Calculated properties

r2SCAN meta-GGA gives cubic Ir₄Ba₂B (F4̄3m, cubic) (spin-paired calculation) a theoretical density of 12.10 g/cc, a cohesive energy (E_coh) of 5.79 eV per atom and a DOS at the Fermi level of 0.61 per eV per atom.

HSE06 hybrid DFT gives KMoO3 (Pm-3m) a theoretical density of 5.13 g/cc.

r2SCAN meta-GGA predicts that Hf2Co7 (Fmmm) has a theoretical density of 11.05 g/cc, a formation energy ΔEcp relative to the most competing phases of 23 meV atom⁻¹, a cohesive energy (E_coh) of 5.29 eV per atom and a DOS at the Fermi level of 0.92 per eV per atom.

DFT (PBE) gives LuMgRhSn (F-43m) a theoretical density of 9.13 g/cc, a formation energy ΔEcp relative to the most competing phases of 141 meV atom⁻¹ and a cohesive energy (E_coh) of 4.15 eV per atom.

r2SCAN meta-GGA gives Li2ZrN2 (P-3m1) a theoretical density of 4.38 g/cc and a cohesive energy (E_coh) of 5.00 eV per atom.

DFT (PBE) predicts that TmAlO3 (Pnma) has a theoretical density of 7.94 g/cc and a formation energy ΔEcp relative to the most competing phases of 19 meV atom⁻¹.

r2SCAN meta-GGA gives BaInSn (Pnma) a theoretical density of 5.85 g/cc, a cohesive energy (E_coh) of 3.20 eV per atom and a DOS at the Fermi level of 0.38 per eV per atom.

r2SCAN+U gives orthorhombic Co₂BaO₄ (Pmmn, orthorhombic) a theoretical density of 6.14 g/cc.

r2SCAN meta-GGA predicts that hexagonal UNaN₂ (P6₃/mmc, hexagonal) has a theoretical density of 7.84 g/cc, a formation energy ΔEcp relative to the most competing phases of 18 meV atom⁻¹ and a cohesive energy (E_coh) of 5.29 eV per atom.

r2SCAN+rVV10 gives cubic CoCl₂ (Fd3̄m, cubic) a theoretical density of 3.52 g/cc, a formation energy ΔEcp relative to the most competing phases of 16 meV atom⁻¹ and a cohesive energy (E_coh) of 3.60 eV per atom. In the lab, CoCl2 (R-3m) shows a density of 3.4 g/cm³ (298 K) and a cohesive energy of 3.47 eV per atom.

DFT (PBE) predicts that monoclinic Mn₃Ca₂O₈ (C2/m, monoclinic) has a theoretical density of 4.06 g/cc, a formation energy ΔEcp relative to the most competing phases of -64 meV atom⁻¹ and a cohesive energy (E_coh) of 5.33 eV per atom.

r2SCAN+rVV10 predicts that tetragonal SnCs₂Br₂Cl₄ (I4/mmm, tetragonal) has a theoretical density of 3.98 g/cc, a formation energy ΔEcp relative to the most competing phases of 4 meV atom⁻¹ and a cohesive energy (E_coh) of 3.21 eV per atom.